Computed values

r2SCAN meta-GGA run on HfNiP2 [P4/nmm] finished: bulk resistivity times mean free path along the axis where the product is largest = 45.5 ×10⁻¹⁶ Ω m²
r2SCAN meta-GGA run on Co2N [Cmmm, #65] finished: bulk resistivity times mean free path along the axis where the product is largest = 89.8 ×10⁻¹⁶ Ω m²
r2SCAN meta-GGA run on V2WRh9 [R-3m] finished: bulk resistivity times mean free path along the axis where the product is largest = 13.9 ×10⁻¹⁶ Ω m²
r²SCAN+rVV10 run on VHf3Te8 [R-3m, #166] finished: bulk resistivity times mean free path along the axis where the product is largest = 188 ×10⁻¹⁶ Ω m², spin polarisation of the current = -56 %
r²SCAN+rVV10 run on Bi4In2LaBa2 [C2/m, #12] finished: bulk resistivity times mean free path along the axis where the product is largest = 102 ×10⁻¹⁶ Ω m²
r2SCAN meta-GGA run on Ag7BiF12 [R-3] finished: bulk resistivity times mean free path along the axis where the product is largest = 180 ×10⁻¹⁶ Ω m², spin polarisation of the current = -100 %
r2SCAN meta-GGA run on Y4GaAsSe2 [P2/m] finished: bulk resistivity times mean free path along the axis where the product is largest = 54.4 ×10⁻¹⁶ Ω m²
r2SCAN meta-GGA run on IrCa [P63/mmc, #194] finished: bulk resistivity times mean free path along the axis where the product is largest = 100 ×10⁻¹⁶ Ω m²
r2SCAN meta-GGA run on La2AuGa [P4/mmm] finished: bulk resistivity times mean free path along the axis where the product is largest = 15.6 ×10⁻¹⁶ Ω m²
r2SCAN meta-GGA run on SrCu3In3 [Pmmn] finished: bulk resistivity times mean free path along the axis where the product is largest = 27.5 ×10⁻¹⁶ Ω m²
r2SCAN meta-GGA run on Sc2Rh3Zn [P-3m1] finished: bulk resistivity times mean free path along the axis where the product is largest = 18.8 ×10⁻¹⁶ Ω m²
r2SCAN meta-GGA run on PtRu2Ti3 [P4/mmm, #123] finished: bulk resistivity times mean free path along the axis where the product is largest = 25.2 ×10⁻¹⁶ Ω m²
r2SCAN meta-GGA run on Ag2PtPd3 [P21/m, #11] finished: bulk resistivity times mean free path along the axis where the product is largest = 16.1 ×10⁻¹⁶ Ω m²
r2SCAN meta-GGA run on SnAg6Mg2 [C2/m, #12] finished: bulk resistivity times mean free path along the axis where the product is largest = 14.5 ×10⁻¹⁶ Ω m²
r2SCAN meta-GGA run on Sr2AgIn3Sn4 [P-4m2] finished: bulk resistivity times mean free path along the axis where the product is largest = 116 ×10⁻¹⁶ Ω m²
r2SCAN meta-GGA run on V4CAs2 [Pbam] finished: bulk resistivity times mean free path along the axis where the product is largest = 55.0 ×10⁻¹⁶ Ω m²
r2SCAN meta-GGA run on La2RuPt3Ge4 [P-4m2] finished: bulk resistivity times mean free path along the axis where the product is largest = 136 ×10⁻¹⁶ Ω m²
r2SCAN meta-GGA run on CaRh2Si2 [I4/mmm] finished: bulk resistivity times mean free path along the axis where the product is largest = 18.7 ×10⁻¹⁶ Ω m²
r2SCAN meta-GGA run on AuPd2La [R-3m, #166] finished: bulk resistivity times mean free path along the axis where the product is largest = 28.2 ×10⁻¹⁶ Ω m²
r2SCAN meta-GGA run on CuCa [P21/m, #11] finished: bulk resistivity times mean free path along the axis where the product is largest = 26.7 ×10⁻¹⁶ Ω m²
r2SCAN meta-GGA run on AuCoSc2 [P4/mmm, #123] finished: bulk resistivity times mean free path along the axis where the product is largest = 15.2 ×10⁻¹⁶ Ω m², spin polarisation of the current = 66 %
r2SCAN meta-GGA run on Fe5Ni4 [I4/mmm] finished: bulk resistivity times mean free path along the axis where the product is largest = 10.9 ×10⁻¹⁶ Ω m², spin polarisation of the current = 71 %
r2SCAN meta-GGA run on HfRhSr2O6 [C2/m, #12] finished: bulk resistivity times mean free path along the axis where the product is largest = 33.1 ×10⁻¹⁶ Ω m², spin polarisation of the current = -100 %
r2SCAN meta-GGA run on Pt4B [I41/amd] finished: bulk resistivity times mean free path along the axis where the product is largest = 12.0 ×10⁻¹⁶ Ω m²
r2SCAN meta-GGA run on Al3Pt4Ca2Ge [P-4m2, #115] finished: bulk resistivity times mean free path along the axis where the product is largest = 33.5 ×10⁻¹⁶ Ω m²
r2SCAN meta-GGA run on In2CaGe2 [P-3m1, #164] finished: bulk resistivity times mean free path along the axis where the product is largest = 137 ×10⁻¹⁶ Ω m²
r2SCAN meta-GGA run on Al5Ir4Rh [P4/mmm, #123] finished: bulk resistivity times mean free path along the axis where the product is largest = 31.7 ×10⁻¹⁶ Ω m²
r²SCAN+rVV10 run on SnAu4BaSb2 [P4/mmm, #123] finished: bulk resistivity times mean free path along the axis where the product is largest = 28.0 ×10⁻¹⁶ Ω m²
r2SCAN meta-GGA run on PtAu2Ga6 [Immm] finished: bulk resistivity times mean free path along the axis where the product is largest = 10.9 ×10⁻¹⁶ Ω m²
r2SCAN meta-GGA run on BaZnSn2 [Cmcm] finished: bulk resistivity times mean free path along the axis where the product is largest = 68.5 ×10⁻¹⁶ Ω m²
r2SCAN meta-GGA run on Cu4ZrY2Si4 [Immm, #71] finished: bulk resistivity times mean free path along the axis where the product is largest = 25.9 ×10⁻¹⁶ Ω m²
r2SCAN meta-GGA run on Cu2ScYSi2 [P-3m1, #164] finished: bulk resistivity times mean free path along the axis where the product is largest = 44.5 ×10⁻¹⁶ Ω m²